{"formula": "substitutional Cl_Sc at the coincidence boundary between Al3Sc (111) and Si-terminated 3C-SiC (111)", "case": "one solute atom per 1.16 nm², matched at 4:13 surface cells, rotated by 13.9°, SiC strained by 4.1% and 4.1%", "xc": "DFT (r2SCAN)", "remark": "not checked against measurements; an idealized interface, with no sites tried inside the SiC; the conductor would break within itself first", "free surface segregation energy, bulk Al3Sc substitutional site → Al3Sc fracture surface (negative when surface-bound) [eV]": -3.30}
{"formula": "ruthenium on Al sites in the Al3Sc(111) / Ti-terminated TiN(111) coincidence interface", "case": "one solute atom per 0.87 nm², matched at 1:4 surface cells, rotated by 0°, TiN strained by -3.4% and -3.4%", "xc": "DFT (r2SCAN)", "remark": "not checked against measurements; an idealized interface, with no sites tried inside the TiN; the conductor would break within itself first", "free surface segregation energy, bulk Al3Sc substitutional site → Al3Sc fracture surface (negative when surface-bound) [eV]": 0.42}